Calculated properties

Within r²SCAN+rVV10 with HSE06 band edges, Fm-3m Mg2Ge(110) on F-43m CdSe(110), fit 2 is found to have a valence offset (film less substrate) of 1.57 eV and a conduction offset (film less substrate) of 0.601 eV.
Within r²SCAN+rVV10 with HSE06 band edges, anosovite-type Ta3N5(110) grown on cubic antiperovskite Sr3BiN(100) is found to have a valence offset (film less substrate) of -1.98 eV and a conduction offset (film less substrate) of -0.472 eV.
orthorhombic Sr2Ge(100) grown on rhombohedral Al2O3(01-12) was studied in r²SCAN+rVV10 with HSE06 band edges, where its valence offset (film less substrate) equals 4.77 eV and its conduction offset (film less substrate) equals -2.64 eV.
R-3 NaBiO3(0001) on F-43m AgI(111)B was studied in r²SCAN+rVV10 with HSE06 band edges, where its valence offset (film less substrate) equals -1.92 eV and its conduction offset (film less substrate) equals -1.56 eV.
orthorhombic Te2SO7(110) grown on hexagonal SrAgP(10-12) was studied in r²SCAN+rVV10 with HSE06 band edges, where its valence offset (film less substrate) equals -3.65 eV and its conduction offset (film less substrate) equals 0.228 eV.
orthorhombic Sr3As4(010) grown on cubic Si(100) was studied in r²SCAN+rVV10 with HSE06 band edges, where its valence offset (film less substrate) equals -0.139 eV and its conduction offset (film less substrate) equals -0.124 eV.
cubic BAs(110) grown on orthorhombic Ag3PS4(100), lattice match 2 was studied in r²SCAN+rVV10 with HSE06 band edges, where its valence offset (film less substrate) equals 1.17 eV and its conduction offset (film less substrate) equals 0.626 eV.
half-Heusler HoNiSb(110) grown on tetragonal CuGaSe2(110) was studied in r²SCAN+rVV10 with HSE06 band edges (remark: 4f levels left out), where its valence offset (film less substrate) equals 0.539 eV and its conduction offset (film less substrate) equals -0.411 eV.
hexagonal SrAgP(10-10) grown on tetragonal AlInP2(112) [zincblende (110)], lattice match 2 was studied in r²SCAN+rVV10 with HSE06 band edges, where its valence offset (film less substrate) equals 1.06 eV and its conduction offset (film less substrate) equals -0.186 eV.
orthorhombic Rb2S3(010) grown on cubic PrN(100) was studied in r²SCAN+rVV10 with HSE06 band edges (remark: 4f levels left out), where its valence offset (film less substrate) equals -1.73 eV and its conduction offset (film less substrate) equals 0.250 eV.
Within r²SCAN+rVV10 with HSE06 band edges, I4/mmm Sr2TiO4(001) on Fm-3m MgO(100) is found to have a valence offset (film less substrate) of 0.358 eV and a conduction offset (film less substrate) of -2.80 eV.
cubic ZnSe(110) grown on tetragonal CdSnP2(110) was studied in r²SCAN+rVV10 with HSE06 band edges, where its valence offset (film less substrate) equals -0.467 eV and its conduction offset (film less substrate) equals 0.676 eV.
cubic NaBr(100) grown on tetragonal LaOBr(001) was studied in r²SCAN+rVV10 with HSE06 band edges, where its valence offset (film less substrate) equals 0.390 eV and its conduction offset (film less substrate) equals 0.703 eV.
Within r²SCAN+rVV10 with HSE06 band edges, orthorhombic Pb3O4(100) grown on trigonal CaZn2As2(0001) is found to have a valence offset (film less substrate) of -1.55 eV and a conduction offset (film less substrate) of -1.03 eV.
Within r²SCAN+rVV10 with HSE06 band edges, tetragonal BaSe3(100) grown on orthorhombic Ag3PS4(010) is found to have a valence offset (film less substrate) of -0.0279 eV and a conduction offset (film less substrate) of -0.467 eV.
Within r²SCAN+rVV10 with HSE06 band edges, cubic AlSb(110) grown on cubic ZnTe(110) is found to have a valence offset (film less substrate) of 0.470 eV and a conduction offset (film less substrate) of -0.00960 eV.